When AlP (F-43m) with Si on 6.25% of the Al sites (1.5×10²¹ cm⁻³) (periodic array of neutral dopants, at the undoped r2SCAN lattice, no spin-orbit coupling) is calculated with HSE06 on r²SCAN geometries (remark: this method missed its lab check), the rigid-band conductivity effective mass of the pure host at the same free-electron density is 0.444 m_0 and the unscreened plasma energy of the undoped host in the rigid-band approximation at the same electron concentration is 2.17 eV.

When bulk AlAs (F-43m) in which 3.12% of the arsenic sites are occupied by selenium (impurity density 6.8×10²⁰ cm⁻³) (neutral dopants on a regular lattice, r2SCAN cell of the dopant-free crystal, SOC off) is calculated with LAK on r²SCAN geometries (remark: the same calculation in HSE06 missed its lab check), the rigid-band conductivity effective mass of the pure host at the same free-electron density is 0.432 m_0 and the unscreened plasma energy of the undoped host in the rigid-band approximation at the same electron concentration is 1.48 eV.

When 1.4×10²¹ cm⁻³ Si-doped InAlP2 (P-4m2 host, Al-site dopant fraction 12.5%) (ordered-alloy model without spin-orbit coupling, periodic arrangement of neutral dopant atoms, undoped bulk r2SCAN cell dimensions) is calculated with HSE06 on r²SCAN geometries (remark: this method missed its lab check), the rigid-band conductivity effective mass of the pure host at the same free-electron density is 0.438 m_0 and the unscreened plasma energy of the undoped host in the rigid-band approximation at the same electron concentration is 2.07 eV.

We ran LAK on r²SCAN geometries on cubic SrTiO3 (Pm-3m) doped with F on 2.08% of the O sites (1.0×10²¹ cm⁻³) (neutral dopants on a regular lattice, r2SCAN cell of the dopant-free crystal, SOC off) (remark: the same calculation in HSE06 missed its lab check; forms that distort the whole host were lower) and found that its rigid-band conductivity effective mass of the pure host at the same free-electron density is 0.769 m_0 and its unscreened plasma energy of the undoped host in the rigid-band approximation at the same electron concentration is 1.37 eV.

We ran TASK on r²SCAN+rVV10 geometries on WS2 (2H polytype, P63/mmc) containing 3.7×10²⁰ N atoms per cm³ on 1% of its S lattice sites (neutral dopants periodically arranged in the layered bulk, cell fixed to the undoped r2SCAN+rVV10 one, spin-orbit interaction omitted) (remark: the same calculation in HSE06 missed its lab check) and found that its rigid-band m*_opt of the dopant-free host at matched hole concentration is 0.686 m_0 and its unscreened plasmon energy of the undoped host at matched hole density in the rigid-band approximation (RBA) is 0.860 eV.

When α-Ga2O3 (R-3c) with Cl on 4.17% of the O sites (2.6×10²¹ cm⁻³) (periodic array of neutral dopants, at the undoped r2SCAN lattice, no spin-orbit coupling) is calculated with HSE06 on r²SCAN geometries (remark: this method missed its lab check), the rigid-band conductivity effective mass of the pure host at the same free-electron density is 0.513 m_0 and the unscreened plasma energy of the undoped host in the rigid-band approximation at the same electron concentration is 2.64 eV.

When bulk Si (Fd-3m) containing Be_Si defects at a site fraction of 0.781% (3.9×10²⁰ cm⁻³) (neutral dopants on a regular lattice, r2SCAN cell of the dopant-free crystal, SOC off) is calculated with TASK on r²SCAN geometries (remark: the same calculation in HSE06 missed its lab check), the rigid-band m*_opt of the dopant-free host at matched hole concentration is 0.332 m_0 and the unscreened plasmon energy of the undoped host at matched hole density in the rigid-band approximation (RBA) is 1.79 eV.

We ran TASK on r²SCAN geometries on Si (Fd-3m) with In on 0.781% of the Si sites (3.9×10²⁰ cm⁻³) (periodic array of neutral dopants, at the undoped r2SCAN lattice, no spin-orbit coupling) (remark: the same calculation in HSE06 missed its lab check) and found that its rigid-band m*_opt of the dopant-free host at matched hole concentration is 0.313 m_0 and its unscreened plasmon energy of the undoped host at matched hole density in the rigid-band approximation (RBA) is 1.31 eV.